Simulation summary

| Crystal | System | Method | Remark | Result |
|---|---|---|---|---|
| m-hafnium dioxide | Al_Hf–Si_Hf pair, charge -1, C1 symmetry, local vibrational mode: the 2nd highest of 3 | RPBE at r2SCAN's lattice | its lab check passed, but had no case like this | harmonic vibrational frequency 849 cm-1 |
| gaseous GaF2(NH2)⁻ | doublet, anion of: amidodifluorogallium | ωB97X-D3(BJ) | - | gallium–fluorine distance (centre to ligand) 1.836 Å; Ga–N distance 1.924 Å; F-Ga-F bond angle 108 °; bond angle ∠(F–Ga–N) 107 ° |